Compound	Space group	System	Theory	Remark	Result
Sc6Sb5Se	C2/m	-	GGA-PBEsol	-	N(E) within ~0.4 eV of EF 0.283 states/eV per atom; VRH shear modulus G 40.93 GPa; E_Hill 103.6 GPa; ν (Hill average) 0.266; speed of sound (longitudinal, polycrystalline) 4.787 km s⁻¹; polycrystalline transverse sound velocity 2.702 km s⁻¹
FeNiSnO₄	Imma	neutral Fe-site vacancy, 28-atom supercell	HSE	-	N(E) within ~0.4 eV of EF 0.074 states/eV per atom; spin polarisation of the electronic states near the Fermi level -100 %; net μ_spin per cell 6 μB; maximum atom-resolved spin moment 4.026 μB
CaCoNiGe₂	I4̄m2	neutral Ge-site vacancy, 25-atom supercell	HSE	-	N(E) within ~0.4 eV of EF 0.355 states/eV per atom; spin polarisation of the electronic states near the Fermi level 4.34 %; net μ_spin per cell 7.811 μB; maximum atom-resolved spin moment 1.906 μB
MgZrPtPd	F4̄3m	Cu substitutional on Mg, site fraction 1/8	r²SCAN	-	N(E) within ~0.4 eV of EF 0.564 states/eV per atom
Mg3Zr4	P63/m	Al substituting for Mg, 1 in 12	HSE	-	N(E) within ~0.4 eV of EF 0.591 states/eV per atom
Sc₄Ir₂Pt	R3̄m	neutral Ir-site vacancy, 28-atom supercell	mTASK	-	N(E) within ~0.4 eV of EF 0.449 states/eV per atom
Hf₅MoN₆	P6̄m2	neutral Hf-site vacancy (site 3 of 3), 48-atom supercell	BEEF-vdW	-	N(E) within ~0.4 eV of EF 0.361 states/eV per atom
TiV7	R-3m	-	r²SCAN	-	N(E) within ~0.4 eV of EF 1.597 states/eV per atom
RuNi₄Al₅	P4/m	-	HSE	-	N(E) within ~0.4 eV of EF 0.337 states/eV per atom
Sc₄AgCu	P4/mmm	Pt substitutional on Cu, site fraction 1/4	r²SCAN	doubtful	N(E) within ~0.4 eV of EF 0.820 states/eV per atom; net μ_spin per cell 11.54 μB
BaLaNi₂As₂	P3̄m1	Pb substitutional on As, site fraction 1/8	r2SCAN+rVV10	-	N(E) within ~0.4 eV of EF 0.681 states/eV per atom
WPd₇	I4/mmm	-	r2SCAN+SOC	-	N(E) within ~0.4 eV of EF 0.748 states/eV per atom
Zr₅Si₃	Fmmm	W substitutional on Zr (14-fold site), site fraction 1/20	GGA-PBEsol	-	N(E) within ~0.4 eV of EF 0.870 states/eV per atom
Au₅Ag	P4/mmm	Cu substitutional on Ag, site fraction 1/4	optPBE-vdW	-	N(E) within ~0.4 eV of EF 0.299 states/eV per atom
Ba₅Bi₂P	P1̄	-	r2SCAN+rVV10+SOC	-	N(E) within ~0.4 eV of EF 0.573 states/eV per atom
TaMo3S4Se4	-	sheet	GGA-PBEsol	-	N(E) within ~0.4 eV of EF 0.338 states/eV per atom